We ran rev-vdW-DF2 on the elementary step SiCl2* → SiCl* + Cl* on the Si-terminated (110) surface of Mo3Si at a preadsorbed Si coverage of 14.8 nm⁻² (cell cross-section 1.35 nm^2) (remark: this method missed its lab check on clean surfaces' barriers; the layer has a lower arrangement that the search missed) and found that its energy of the transition state relative to the gas-phase reactant is -1.42 eV and its energy of the transition state less that on the clean surface, both relative to the gas is 0.54 eV. When the recoil ejection of F from the surface of TiN(100) with 3 F substituted for each N at 2.8 per nm², from the bare surface (PKA: F with 4 F–Ti bonds to the surface, depth from topmost atom: 2.13 Å, E_PKA = 7.93 eV, direction: outward normal, cell: 0.71 nm², temperature: 0 K, one trajectory) is calculated with r2SCAN molecular dynamics (remark: the fragment may still share charge with the slab where its flight was stopped), the force pulling the F back (at 54.36 fs) is 0.73 eV/Å and the force pulling the F back (at 65.52 fs) is 0.09 eV/Å. We ran RPBE//r2SCAN+rVV10 on the etch step (*O)2(*SiCl)SiCl + Cl(g) → (*O)2SiCl2 + *SiCl• (Cl• breaking the Si-Si dimer bond; O inserted in two of its back bonds) on Si(100) 2×1 with both atoms of every dimer bearing one Cl (1.18 nm^2 surface supercell) (remark: r2SCAN+rVV10 missed its lab check on barriers; a lower path may exist; its electronic state is in doubt; semilocal DFT tends to lower or remove radicals' barriers) and found that its reverse barrier is 1.79 eV. When gaseous WI6 (name: tungsten hexaiodide) is calculated with CCSD(T)//ωB97X-D3(BJ) (remark: not checked against measurements; the neutral has a lower form; probably a little low, as the bonds to iodine come out too short), the vertical electron affinity is 3.94 eV. When an O atom (bonded to 2 In and 1 Ga; 3.69 Å from the defect) at interstitial H (charge +1; as a hydroxyl; nearest metals Zn at 2.4 Å, Zn at 2.5 Å, In at 2.6 Å, Ga at 2.6 Å and Ga at 2.8 Å) in amorphous In-Ga-Zn oxide (In:Ga:Zn = 4:1:1) is calculated with r2SCAN (remark: such values missed their lab check; a learned potential made the glass), the quadrupole coupling C_Q of ¹⁷O is 5.69 MHz and the field-gradient asymmetry η is 0.40. We ran r2SCAN ΔSCF on r2SCAN+rVV10 geometries on a Si atom (in Cl4Si2; bonded to 2 Cl and Si, and to N of the surface; one of 2 alike) of reacted Si2Cl6 (split into Cl4Si2 (on Ga and N) and 2 × Cl (on Ga)) on bare GaN(10-10) (coverage 1.01 per nm²) (remark: its lab check passed, but had no case like this; other products may be lower) and found that its core-level Si 2p3/2 binding energy (from the vacuum level of the adsorbate-free surface, calibrated to one measured line) is 107.48 eV. We ran LAK on r2SCAN geometries on ZnO:Mo (P6₃mc) with [Mo] = 5.9×10²⁰ cm⁻³ (1.39% of Zn sites) (periodically repeated neutral impurity with 3m point symmetry, at the pure host's r2SCAN lattice constants, SOC not included) (remark: not checked against measurements) and found that its band velocity relative to the undoped band's (corrected for the array's band folding, at the Fermi surface) is 0.98, its spectral weight kept by the unfolded band (at the Fermi surface) is 96 %, its share of the band on Mo (at the Fermi surface) is 0.9 % and its share of the band on the replaced atom before doping (at the Fermi surface) is 0.6 %. We ran rev-vdW-DF2 on the band of the symmetric P-H stretch of PH2 bonded to Si (one mode per cell) at the reacting site after the step PH3(g) → PH2* + H* (at the two atoms of one dimer (bare Si and bare Si)) on clean Si0.75Ge0.25(001) (2 × 1) (supercell cross-section 2.4 nm²) (remark: the product may have lower forms) and found that its mean length of the stretching bonds is 1.438 Å.